DFT results

| Formula | Symmetry | System | Functional | Remark | Result |
|---|---|---|---|---|---|
| Ta₄CN₃ | No. 65 | - | LAK | - | atomic volume 11.1 A^3/atom |
| ScZnInC₂ | No. 115 | - | PBEsol | doubtful | direction-averaged hole mass m_h (harmonic mean) 0.347 m0 |
| Sn₇Si₅ | No. 156 | (0001) in-plane biaxial strain of -3% | PBEsol | - | density of states within about 0.4 eV of the Fermi energy 0.179 states/eV per atom; mean in-plane stress (negative in compression) -3.212 GPa |
| Rb₂Au₂I₅Cl | No. 8 | - | r2SCAN | - | calculated lowest direct band-gap energy E_dir 0.793 eV |
| PdPt3Ge4 | Pm | - | LAK | - | calculated band gap E_g 0.00 eV |
| AlB₃P₄ | No. 44 | - | r2SCAN+D3(BJ) | - | ρ 2.091 g/cm3; mean NN distance 1.910 angstrom; unit-cell parameter a 3.340 angstrom; cell parameter along the b axis 14.61 angstrom; c 5.966 angstrom; mean distance between the P site and its first-shell neighbors 1.912 angstrom |
| LiLaVAs2 | Pmmm | +3.6% biaxial strain in the (100) plane | PBEsol | - | calculated band gap E_g 0.00 eV |
| InBAsP | Pmn21 | - | PBEsol | - | min. optical phonon freq. at Γ (imag. as negative) 49.87 cm^-1 |